[PET-MAD-S 1.6 (machine-learned potential)] Mg₃CdSeTe₃ [P3m1, no. 156]: mean atomic volume = 32.2 Å^3/atom
[GGA-PBEsol] Ti₂NbTa₃C₆ [P3m1, no. 156]: near-Fermi-level density of states (DOS, window half-width ≈ 0.4 eV) = 0.310 states/eV per atom, polycrystalline shear modulus in the Voigt-Reuss-Hill approximation = 227.6 GPa, Young's modulus (Voigt–Reuss–Hill average) = 549.0 GPa, elastic tensor component C11 = 610.4 GPa, elastic tensor component C12 = 146.4 GPa, elastic tensor component C13 = 181.7 GPa